Computed values

crystal & space group & system & theory & cell volume per atom [Å³/atom] \\
\hline
Ruddlesden-Popper Sr2SnO4 & I4/mmm & -1.6% biaxial strain in the (110) plane & PET-OMAD-S (machine-learned potential) & 14.5 \\